Calculated properties

Compound	System	Method	Remark	Result
gaseous Ni(CO)3(PF3)	name: tricarbonyl(trifluorophosphine)nickel	binary-encounter-Bethe (BEB) theory on G0W0 levels//ωB97X-D3(BJ)	not checked against measurements	peak total electron-impact ionization cross section 18.4 Å²; electron energy at the peak of the ionization cross section 108 eV
gaseous ZrHF2	name: difluorohydridozirconium	binary-encounter-Bethe (BEB) theory on G0W0 levels//ωB97X-D3(BJ)	not checked against measurements	peak total electron-impact ionization cross section 7.44 Å²; electron energy at the peak of the ionization cross section 88 eV
gaseous MoCl5(OMe2)	name: pentachloro(dimethyl ether)molybdenum	binary-encounter-Bethe (BEB) theory on G0W0 levels//ωB97X-D3(BJ)	not checked against measurements	peak total electron-impact ionization cross section 30.6 Å²; electron energy at the peak of the ionization cross section 70 eV
gaseous AuMe(PF3)	name: methyl(trifluorophosphine)gold	binary-encounter-Bethe (BEB) theory on G0W0 levels//ωB97X-D3(BJ)	not checked against measurements	peak total electron-impact ionization cross section 15.6 Å²; electron energy at the peak of the ionization cross section 87 eV
gaseous ScEt2(NH2)	name: amidodiethylscandium	binary-encounter-Bethe (BEB) theory on Hartree-Fock orbitals with an ωB97M-V threshold	not checked against measurements	peak total electron-impact ionization cross section 17.9 Å²; electron energy at the peak of the ionization cross section 72 eV
gaseous TeCl	name: tellurium monochloride	binary-encounter-Bethe (BEB) theory on Hartree-Fock orbitals with an ωB97M-V threshold	this method missed its lab check	peak total electron-impact ionization cross section 8.29 Å²
gaseous GaH2(NH2)	name: amidodihydridogallium	binary-encounter-Bethe (BEB) theory on G0W0 levels//ωB97X-D3(BJ)	this method missed its lab check	peak total electron-impact ionization cross section 6.76 Å²
gaseous Si(NEt2)	name: (diethylamido)silicon	binary-encounter-Bethe (BEB) theory on Hartree-Fock orbitals with an ωB97M-V threshold	this method missed its lab check	peak total electron-impact ionization cross section 16.6 Å²
gaseous YEt2(NH2)	name: amidodiethylyttrium	binary-encounter-Bethe (BEB) theory on Hartree-Fock orbitals with an ωB97M-V threshold	not checked against measurements	peak total electron-impact ionization cross section 18.9 Å²; electron energy at the peak of the ionization cross section 72 eV
gaseous Te(CF3)	name: (trifluoromethyl)tellurium	binary-encounter-Bethe (BEB) theory on G0W0 levels//ωB97X-D3(BJ)	this method missed its lab check	peak total electron-impact ionization cross section 9.66 Å²
gaseous SnF2I	name: difluoroiodotin	binary-encounter-Bethe (BEB) theory on Hartree-Fock orbitals with an ωB97M-V threshold	this method missed its lab check	peak total electron-impact ionization cross section 9.47 Å²
gaseous SnCl4(py)	name: tetrachloro(pyridine)tin	binary-encounter-Bethe (BEB) theory on Hartree-Fock orbitals with an ωB97M-V threshold	this method missed its lab check	peak total electron-impact ionization cross section 26.7 Å²
gaseous Si(SiH3)F2	name: difluoro(silyl)silicon	binary-encounter-Bethe (BEB) theory on Hartree-Fock orbitals with an ωB97M-V threshold	this method missed its lab check	peak total electron-impact ionization cross section 8.47 Å²
gaseous Sb(OEt)	name: ethoxoantimony	binary-encounter-Bethe (BEB) theory on G0W0 levels//ωB97X-D3(BJ)	this method missed its lab check	peak total electron-impact ionization cross section 12.5 Å²
gaseous MgH(NH2)	name: amidohydridomagnesium	binary-encounter-Bethe (BEB) theory on G0W0 levels//ωB97X-D3(BJ)	this method missed its lab check	peak total electron-impact ionization cross section 6.56 Å²
gaseous Sb(SiMe3)3	name: tris(trimethylsilyl)antimony	binary-encounter-Bethe (BEB) theory on G0W0 levels//ωB97X-D3(BJ)	this method missed its lab check	peak total electron-impact ionization cross section 46.5 Å²